Relaxed structures from a DFT study of Se on N's site at the threading edge (a-type) dislocation in GaN (P63mc)

They can include metastable forms and reference structures, such as a clean host or a free molecule. Learned potentials proposed many of the starting structures, and made any amorphous part.

The defect in the dipole's cell (Ga340N339Se, charge -1), relaxed in r2SCAN:
680
Lattice="27.1075 0 -0.0001 1.6682 27.6389 -0.0003 0 0 10.3674" pbc="T T T"
Ga 19.445 0.168 0.002
Ga 22.802 0.183 0.003
Ga 16.055 0.329 0.004
Ga 26.228 0.371 0.004
Ga 2.526 0.548 0.002
Ga 12.663 0.525 0.002
Ga 5.92 0.7 0.002
Ga 9.278 0.695 0.002
Ga 17.82 2.933 0
Ga 21.131 2.884 0
Ga 24.454 2.939 0
Ga 0.728 3.098 0.001
Ga 14.466 3.089 0
Ga 4.147 3.295 0.001
Ga 11.062 3.299 -0.001
Ga 7.607 3.466 0.002
Ga 18.034 8.426 -0.001
Ga 21.158 8.37 -0.001
Ga 24.292 8.399 -0.001
Ga 27.403 8.519 0
Ga 14.95 8.565 -0.001
Ga 3.326 8.735 -0.001
Ga 19.634 11.171 -0.001
Ga 25.766 11.241 0
Ga 24.223 13.946 -0.001
Ga 22.693 16.583 0.004
Ga 4.56 17.338 0
Ga 7.639 17.404 0
Ga 10.721 17.368 0
Ga 24.029 19.423 0.015
Ga 26.981 19.878 0.002
Ga 15.412 19.967 -0.001
Ga 2.944 20.051 0
Ga 6.065 20.149 0.001
Ga 12.327 20.102 0.001
Ga 9.202 20.165 0.001
Ga 25.074 22.607 0.006
Ga 7.617 22.907 0
Ga 10.85 22.889 -0.001
Ga 22.779 25.029 0.019
Ga 19.298 25.222 0.018
Ga 26.311 25.298 0.001
Ga 15.911 25.399 0.003
Ga 2.59 25.454 0
Ga 5.942 25.591 0
Ga 9.255 25.633 0.001
Ga 12.565 25.565 0
Ga 21.274 19.231 0.115
Ga 20.456 22.52 0.139
N 18.034 8.435 1.948
N 21.159 8.374 1.948
N 24.293 8.405 1.948
N 27.405 8.53 1.947
N 14.944 8.58 1.947
N 3.332 8.753 1.939
N 11.928 8.796 1.938
N 6.156 9.159 1.892
N 9.113 9.185 1.889
N 19.641 11.187 1.939
N 22.704 11.161 1.939
N 16.61 11.331 1.94
N 25.756 11.258 1.94
N 1.649 11.475 1.939
N 13.619 11.54 1.939
N 4.582 11.786 1.925
N 10.687 11.82 1.924
N 7.632 11.923 1.919
N 21.179 13.931 1.926
N 24.21 13.976 1.93
N 18.174 14.075 1.931
N 27.193 14.2 1.934
N 15.197 14.298 1.937
N 3.053 14.471 1.935
N 12.222 14.521 1.935
N 6.095 14.629 1.934
N 9.177 14.643 1.934
N 22.697 16.666 1.916
N 19.711 16.788 1.913
N 25.652 16.904 1.918
N 16.762 17.054 1.932
N 1.512 17.183 1.938
N 4.553 17.349 1.94
N 13.768 17.253 1.938
N 7.637 17.413 1.941
N 10.723 17.379 1.941
N 21.268 19.491 1.906
N 24.087 19.548 1.894
N 18.391 19.798 1.918
N 27.002 19.885 1.937
N 15.386 19.982 1.937
N 2.955 20.059 1.942
N 12.314 20.109 1.944
N 6.067 20.152 1.946
N 9.198 20.168 1.946
N 25.014 22.496 1.923
N 17.284 22.616 1.939
N 28.259 22.698 1.937
N 14.06 22.787 1.949
N 19.448 0.14 1.971
N 22.801 0.146 1.972
N 16.051 0.306 1.969
N 26.224 0.327 1.966
N 2.526 0.516 1.965
N 12.659 0.5 1.966
N 5.919 0.681 1.97
N 9.275 0.678 1.971
N 17.822 2.913 1.965
N 21.132 2.864 1.964
N 24.453 2.912 1.964
N 0.728 3.065 1.964
N 14.462 3.067 1.965
N 4.146 3.262 1.969
N 11.059 3.27 1.97
N 7.606 3.458 1.983
N 19.52 5.618 1.958
N 22.77 5.61 1.958
N 16.258 5.706 1.96
N 26.045 5.684 1.96
N 2.269 5.847 1.964
N 12.947 5.875 1.964
N 5.688 6.121 1.975
N 9.536 6.15 1.975
N 20.465 22.448 1.972
N 4.387 22.834 1.951
N 7.617 22.9 1.954
N 10.839 22.884 1.953
N 22.792 24.97 1.986
N 19.284 25.198 1.979
N 26.302 25.228 1.964
N 2.595 25.426 1.96
N 15.897 25.382 1.962
N 5.942 25.572 1.961
N 9.251 25.619 1.963
N 12.557 25.55 1.962
Ga 19.469 1.992 2.594
Ga 22.794 2 2.594
Ga 16.109 2.138 2.596
Ga 26.175 2.16 2.596
Ga 2.475 2.349 2.597
Ga 12.722 2.337 2.597
Ga 5.905 2.535 2.6
Ga 9.305 2.534 2.6
Ga 21.141 4.707 2.593
Ga 17.87 4.756 2.593
Ga 24.421 4.753 2.593
Ga 0.64 4.896 2.594
Ga 14.562 4.9 2.593
Ga 4.034 5.093 2.6
Ga 11.182 5.105 2.598
Ga 7.605 5.319 2.637
Ga 16.439 7.545 2.594
Ga 19.578 7.459 2.593
Ga 22.735 7.451 2.594
Ga 25.89 7.521 2.594
Ga 1.904 7.667 2.596
Ga 13.344 7.696 2.595
Ga 4.929 7.88 2.596
Ga 10.339 7.906 2.595
Ga 21.165 10.21 2.592
Ga 24.256 10.24 2.593
Ga 18.084 10.274 2.592
Ga 15.047 10.423 2.592
Ga 27.322 10.367 2.594
Ga 3.221 10.59 2.591
Ga 12.055 10.635 2.589
Ga 6.139 10.95 2.59
Ga 9.138 10.97 2.589
Ga 19.64 13.017 2.588
Ga 22.703 12.987 2.588
Ga 25.758 13.087 2.591
Ga 16.625 13.172 2.588
Ga 1.647 13.313 2.59
Ga 13.643 13.385 2.588
Ga 4.613 13.597 2.592
Ga 10.671 13.63 2.591
Ga 7.64 13.721 2.592
Ga 21.168 15.749 2.579
Ga 24.228 15.792 2.591
Ga 18.172 15.91 2.586
Ga 27.209 16.031 2.59
Ga 15.21 16.145 2.586
Ga 3.076 16.297 2.592
Ga 12.216 16.348 2.591
Ga 6.11 16.446 2.593
Ga 9.174 16.461 2.593
Ga 22.649 18.474 2.597
Ga 19.764 18.633 2.58
Ga 25.638 18.708 2.608
Ga 16.841 18.903 2.582
Ga 1.477 19.016 2.593
Ga 13.821 19.089 2.589
Ga 4.534 19.177 2.593
Ga 7.637 19.24 2.592
Ga 10.744 19.208 2.591
Ga 18.865 21.595 2.589
Ga 26.745 21.699 2.605
Ga 15.634 21.808 2.582
Ga 2.809 21.885 2.589
Ga 12.428 21.94 2.587
Ga 6.018 21.982 2.589
Ga 9.225 22 2.589
Ga 20.945 24.145 2.627
Ga 24.623 24.299 2.61
Ga 17.542 24.428 2.583
Ga 28.057 24.514 2.593
Ga 14.19 24.615 2.587
Ga 4.302 24.663 2.59
Ga 7.606 24.735 2.591
Ga 10.89 24.719 2.59
Ga 22.782 26.857 2.597
Ga 19.377 27.011 2.604
Ga 26.221 27.059 2.597
Ga 15.982 27.21 2.593
Ga 2.53 27.254 2.594
Ga 5.92 27.411 2.593
Ga 12.603 27.391 2.593
Ga 9.264 27.463 2.594
Ga 7.642 8.44 2.719
Ga 23.818 21.231 2.697
N 16.448 7.538 4.539
N 19.58 7.457 4.541
N 22.734 7.451 4.541
N 25.884 7.522 4.539
N 1.887 7.661 4.534
N 13.366 7.681 4.534
N 4.897 7.857 4.525
N 10.377 7.878 4.523
N 7.646 8.149 4.512
N 21.165 10.2 4.534
N 24.261 10.231 4.534
N 18.08 10.258 4.534
N 15.042 10.402 4.534
N 27.328 10.354 4.534
N 3.231 10.572 4.53
N 12.047 10.613 4.529
N 6.156 10.907 4.507
N 9.125 10.928 4.506
N 19.633 12.997 4.524
N 22.708 12.973 4.525
N 16.611 13.147 4.529
N 25.769 13.075 4.528
N 1.665 13.292 4.531
N 13.626 13.358 4.53
N 4.63 13.572 4.523
N 10.656 13.604 4.523
N 7.641 13.698 4.519
N 21.166 15.724 4.505
N 24.23 15.788 4.517
N 18.163 15.884 4.522
N 27.219 16.014 4.529
N 15.193 16.115 4.529
N 3.089 16.277 4.53
N 12.202 16.326 4.531
N 6.116 16.43 4.53
N 9.169 16.445 4.53
N 22.653 18.482 4.495
N 19.74 18.586 4.498
N 25.621 18.707 4.528
N 16.818 18.866 4.523
N 1.477 19 4.533
N 13.809 19.07 4.535
N 4.537 19.166 4.537
N 7.637 19.231 4.538
N 10.739 19.197 4.537
N 23.702 21.329 4.506
N 18.756 21.586 4.537
N 26.738 21.707 4.539
N 15.609 21.806 4.546
N 2.814 21.889 4.544
N 12.42 21.941 4.545
N 6.021 21.986 4.545
N 9.224 22.003 4.546
N 19.467 2.01 4.56
N 22.798 2.025 4.559
N 16.114 2.153 4.56
N 26.178 2.196 4.555
N 2.477 2.385 4.559
N 12.721 2.366 4.561
N 5.907 2.56 4.569
N 9.303 2.556 4.57
N 21.142 4.72 4.551
N 17.872 4.769 4.552
N 24.421 4.773 4.551
N 0.636 4.922 4.552
N 14.571 4.914 4.553
N 4.031 5.121 4.561
N 11.187 5.129 4.562
N 7.605 5.329 4.595
N 21.004 24.115 4.588
N 24.632 24.333 4.557
N 17.538 24.461 4.554
N 28.058 24.54 4.554
N 14.187 24.637 4.553
N 4.304 24.685 4.553
N 10.888 24.734 4.553
N 7.607 24.751 4.553
N 22.787 26.879 4.57
N 19.394 27.003 4.572
N 26.227 27.101 4.557
N 15.98 27.242 4.558
N 2.533 27.291 4.556
N 5.923 27.439 4.559
N 12.599 27.417 4.559
N 9.264 27.485 4.559
Ga 21.237 19.689 5.07
Ga 20.675 22.119 5.084
Ga 19.448 0.147 5.186
Ga 22.8 0.166 5.183
Ga 16.068 0.303 5.186
Ga 26.222 0.361 5.187
Ga 2.526 0.548 5.186
Ga 12.665 0.524 5.186
Ga 5.92 0.701 5.186
Ga 9.278 0.696 5.186
Ga 17.823 2.926 5.183
Ga 21.131 2.876 5.183
Ga 24.452 2.934 5.183
Ga 0.726 3.096 5.184
Ga 14.47 3.081 5.184
Ga 4.146 3.295 5.185
Ga 11.063 3.298 5.183
Ga 7.608 3.466 5.186
Ga 19.521 5.624 5.181
Ga 22.768 5.619 5.181
Ga 16.265 5.711 5.179
Ga 26.04 5.697 5.18
Ga 2.262 5.861 5.176
Ga 12.959 5.88 5.175
Ga 5.691 6.146 5.172
Ga 9.536 6.176 5.171
Ga 18.036 8.428 5.182
Ga 21.159 8.371 5.183
Ga 24.291 8.402 5.183
Ga 27.4 8.521 5.184
Ga 14.951 8.565 5.183
Ga 3.326 8.734 5.183
Ga 11.941 8.772 5.182
Ga 6.19 9.104 5.163
Ga 9.087 9.129 5.161
Ga 19.637 11.178 5.181
Ga 22.704 11.155 5.182
Ga 16.604 11.316 5.181
Ga 25.76 11.25 5.183
Ga 1.659 11.458 5.182
Ga 13.613 11.518 5.18
Ga 4.604 11.759 5.178
Ga 10.671 11.792 5.177
Ga 7.635 11.9 5.176
Ga 21.175 13.929 5.175
Ga 24.209 13.979 5.178
Ga 18.168 14.066 5.176
Ga 27.205 14.187 5.182
Ga 15.186 14.277 5.178
Ga 3.07 14.451 5.182
Ga 12.209 14.5 5.181
Ga 6.104 14.614 5.182
Ga 9.173 14.628 5.182
Ga 22.669 16.704 5.152
Ga 19.723 16.805 5.166
Ga 25.647 16.901 5.19
Ga 16.761 17.035 5.173
Ga 1.518 17.168 5.181
Ga 13.765 17.235 5.181
Ga 4.558 17.337 5.185
Ga 7.639 17.404 5.184
Ga 10.72 17.367 5.184
Ga 24.035 19.596 5.193
Ga 18.407 19.774 5.16
Ga 26.986 19.884 5.179
Ga 15.399 19.97 5.178
Ga 2.947 20.053 5.186
Ga 6.066 20.149 5.186
Ga 12.32 20.102 5.184
Ga 9.2 20.165 5.185
Ga 24.979 22.494 5.236
Ga 17.301 22.625 5.178
Ga 28.249 22.706 5.194
Ga 4.385 22.844 5.185
Ga 14.067 22.793 5.182
Ga 7.618 22.908 5.185
Ga 10.844 22.891 5.184
Ga 22.787 24.973 5.19
Ga 19.338 25.12 5.183
Ga 26.289 25.259 5.195
Ga 15.914 25.399 5.182
Ga 2.589 25.454 5.186
Ga 5.942 25.593 5.185
Ga 9.254 25.635 5.185
Ga 12.564 25.567 5.183
N 26.23 0.339 7.148
N 2.527 0.517 7.149
N 17.822 2.91 7.149
N 21.13 2.864 7.147
N 24.453 2.914 7.148
N 0.731 3.069 7.147
N 14.467 3.058 7.149
N 19.519 5.617 7.142
N 22.769 5.61 7.142
N 16.259 5.704 7.144
N 26.046 5.685 7.144
N 2.271 5.849 7.147
N 12.949 5.872 7.148
N 18.033 8.433 7.132
N 21.159 8.373 7.132
N 24.294 8.405 7.132
N 27.405 8.531 7.131
N 14.944 8.58 7.131
N 3.332 8.756 7.123
N 11.929 8.795 7.121
N 6.156 9.16 7.075
N 9.113 9.185 7.073
N 19.639 11.183 7.121
N 22.704 11.158 7.122
N 16.61 11.333 7.124
N 25.757 11.258 7.123
N 1.647 11.482 7.124
N 13.619 11.541 7.123
N 4.582 11.788 7.109
N 10.687 11.82 7.107
N 7.632 11.924 7.103
N 21.175 13.918 7.107
N 24.211 13.968 7.11
N 18.177 14.078 7.115
N 27.185 14.219 7.122
N 15.198 14.301 7.121
N 3.051 14.475 7.119
N 12.223 14.522 7.119
N 6.094 14.629 7.117
N 9.177 14.644 7.117
N 22.688 16.607 7.07
N 19.726 16.796 7.1
N 25.622 16.957 7.125
N 16.768 17.061 7.116
N 1.506 17.192 7.121
N 4.55 17.349 7.124
N 13.772 17.255 7.122
N 7.637 17.413 7.125
N 10.724 17.38 7.124
N 21.302 19.459 7.068
N 23.946 19.671 7.104
N 18.419 19.799 7.105
N 26.979 19.904 7.116
N 15.401 19.983 7.121
N 2.943 20.057 7.128
N 12.321 20.109 7.128
N 6.064 20.15 7.13
N 9.2 20.168 7.131
N 20.766 22.332 7.129
N 25.004 22.523 7.123
N 17.36 22.605 7.143
N 28.247 22.69 7.145
N 4.384 22.831 7.139
N 14.084 22.782 7.139
N 7.619 22.898 7.139
N 10.847 22.882 7.139
N 2.596 25.427 7.145
N 15.912 25.37 7.146
N 12.562 25.547 7.146
N 5.943 25.571 7.146
N 9.253 25.617 7.147
N 19.452 0.134 7.156
N 22.802 0.154 7.154
N 16.064 0.283 7.151
N 12.664 0.495 7.151
N 5.92 0.681 7.154
N 9.277 0.676 7.155
N 4.147 3.263 7.153
N 11.062 3.268 7.153
N 7.607 3.458 7.167
N 5.689 6.122 7.159
N 9.537 6.149 7.159
N 22.8 24.982 7.171
N 19.326 25.131 7.153
N 26.313 25.258 7.153
Ga 22.306 21.057 7.414
Ga 22.69 18.374 7.708
Ga 19.78 18.623 7.73
Ga 25.531 18.831 7.741
Ga 18.955 21.581 7.726
Ga 26.613 21.728 7.728
Ga 19.468 1.988 7.776
Ga 22.794 2.004 7.776
Ga 16.115 2.126 7.776
Ga 26.178 2.166 7.778
Ga 12.724 2.333 7.78
Ga 2.476 2.35 7.781
Ga 5.905 2.535 7.784
Ga 9.306 2.532 7.783
Ga 21.14 4.707 7.776
Ga 17.869 4.753 7.776
Ga 24.421 4.755 7.776
Ga 0.641 4.898 7.778
Ga 14.564 4.895 7.776
Ga 4.035 5.093 7.783
Ga 11.183 5.104 7.782
Ga 7.606 5.319 7.82
Ga 16.438 7.543 7.777
Ga 19.577 7.458 7.777
Ga 22.735 7.45 7.777
Ga 25.891 7.522 7.778
Ga 1.905 7.668 7.779
Ga 13.345 7.695 7.778
Ga 4.928 7.881 7.78
Ga 10.339 7.905 7.779
Ga 21.164 10.208 7.775
Ga 24.257 10.24 7.776
Ga 18.083 10.271 7.775
Ga 15.048 10.424 7.775
Ga 27.322 10.368 7.777
Ga 3.219 10.594 7.774
Ga 12.056 10.635 7.773
Ga 6.139 10.951 7.774
Ga 9.138 10.971 7.772
Ga 19.637 13.009 7.769
Ga 22.704 12.983 7.768
Ga 25.76 13.086 7.771
Ga 16.626 13.174 7.77
Ga 1.641 13.325 7.772
Ga 13.644 13.387 7.771
Ga 4.611 13.599 7.775
Ga 10.672 13.63 7.775
Ga 7.639 13.721 7.775
Ga 21.163 15.725 7.758
Ga 24.234 15.78 7.759
Ga 18.177 15.914 7.758
Ga 15.214 16.148 7.769
Ga 27.189 16.066 7.766
Ga 3.067 16.303 7.774
Ga 12.218 16.35 7.774
Ga 6.107 16.447 7.776
Ga 9.174 16.462 7.776
Ga 16.856 18.908 7.765
Ga 1.443 19.029 7.768
Ga 13.83 19.092 7.771
Ga 4.524 19.178 7.774
Ga 7.636 19.24 7.775
Ga 10.748 19.209 7.775
Ga 15.669 21.803 7.761
Ga 2.79 21.885 7.766
Ga 12.44 21.939 7.771
Ga 6.016 21.981 7.773
Ga 9.229 22 7.774
Ga 21.008 24.154 7.756
Ga 24.634 24.246 7.756
Ga 17.557 24.425 7.77
Ga 28.046 24.511 7.762
Ga 14.197 24.613 7.771
Ga 4.299 24.662 7.771
Ga 7.607 24.734 7.774
Ga 10.893 24.718 7.774
Ga 22.795 26.86 7.772
Ga 19.394 26.981 7.768
Ga 26.225 27.071 7.773
Ga 15.988 27.203 7.776
Ga 2.529 27.254 7.775
Ga 5.92 27.411 7.777
Ga 12.605 27.388 7.777
Ga 9.265 27.462 7.777
Ga 7.641 8.441 7.902
N 22.693 18.334 9.641
N 19.468 2.023 9.742
N 22.799 2.035 9.742
N 16.108 2.168 9.739
N 26.181 2.203 9.739
N 2.477 2.385 9.743
N 12.72 2.367 9.744
N 21.143 4.725 9.735
N 17.871 4.773 9.735
N 24.422 4.776 9.734
N 0.637 4.923 9.736
N 14.568 4.919 9.736
N 4.032 5.121 9.745
N 11.186 5.13 9.745
N 16.446 7.539 9.722
N 19.579 7.458 9.724
N 22.735 7.452 9.724
N 25.886 7.522 9.723
N 1.889 7.66 9.718
N 13.364 7.683 9.717
N 4.898 7.857 9.708
N 10.377 7.878 9.707
N 7.646 8.149 9.695
N 21.164 10.197 9.717
N 24.263 10.227 9.717
N 18.077 10.255 9.717
N 27.333 10.349 9.717
N 15.04 10.402 9.717
N 3.233 10.572 9.713
N 12.047 10.614 9.712
N 6.156 10.907 9.691
N 9.125 10.929 9.689
N 19.626 12.987 9.707
N 22.71 12.963 9.707
N 16.607 13.146 9.711
N 25.781 13.06 9.709
N 1.668 13.293 9.713
N 13.626 13.361 9.714
N 4.631 13.573 9.707
N 10.656 13.606 9.707
N 7.642 13.699 9.703
N 21.158 15.695 9.69
N 24.256 15.746 9.693
N 18.15 15.876 9.695
N 27.229 16.017 9.705
N 15.196 16.12 9.712
N 3.089 16.28 9.713
N 12.204 16.328 9.714
N 6.117 16.431 9.713
N 9.17 16.446 9.713
N 19.741 18.568 9.658
N 25.617 18.724 9.681
N 16.849 18.88 9.707
N 1.463 19.007 9.716
N 13.822 19.073 9.717
N 4.533 19.167 9.72
N 7.637 19.232 9.721
N 10.744 19.198 9.721
N 18.909 21.589 9.702
N 26.656 21.701 9.721
N 15.654 21.802 9.722
N 2.791 21.885 9.728
N 12.436 21.94 9.728
N 6.014 21.986 9.729
N 9.226 22.003 9.729
N 20.966 24.257 9.742
N 24.642 24.364 9.745
N 17.547 24.463 9.739
N 28.052 24.541 9.735
N 14.192 24.634 9.736
N 4.301 24.683 9.736
N 7.607 24.75 9.736
N 10.89 24.733 9.736
N 19.379 27.054 9.737
N 26.23 27.123 9.741
N 15.98 27.242 9.741
N 2.533 27.29 9.74
N 5.923 27.438 9.742
N 12.6 27.415 9.743
N 9.264 27.483 9.743
N 5.907 2.559 9.753
N 9.303 2.555 9.753
N 7.605 5.329 9.778
Se 22.835 21.529 9.763
N 22.793 26.904 9.751
Ga 6.19 9.104 10.346
Ga 9.087 9.13 10.344
Ga 19.521 5.626 10.365
Ga 22.769 5.62 10.365
Ga 16.263 5.713 10.363
Ga 26.042 5.697 10.364
Ga 2.263 5.861 10.36
Ga 12.956 5.883 10.358
Ga 5.691 6.146 10.356
Ga 9.535 6.177 10.355
Ga 11.94 8.774 10.365
Ga 22.705 11.147 10.366
Ga 16.602 11.314 10.365
Ga 1.661 11.457 10.364
Ga 13.613 11.52 10.364
Ga 4.604 11.759 10.361
Ga 10.671 11.793 10.361
Ga 7.635 11.9 10.36
Ga 21.17 13.901 10.364
Ga 18.162 14.056 10.362
Ga 27.209 14.183 10.362
Ga 15.186 14.279 10.362
Ga 3.072 14.452 10.365
Ga 12.209 14.501 10.365
Ga 6.104 14.614 10.365
Ga 9.173 14.629 10.365
Ga 19.702 16.752 10.358
Ga 25.658 16.882 10.35
Ga 16.76 17.039 10.36
Ga 1.522 17.17 10.366
Ga 13.765 17.236 10.366
Ga 18.437 19.777 10.365
Ga 17.333 22.621 10.363
Ga 28.236 22.708 10.352
Ga 4.376 22.843 10.365
Ga 14.087 22.79 10.364
